DFT results

TiCo3 (#194), (0001) surface plane, 18.5 Å film | DFT (PBEsol) | work function: 4.86 eV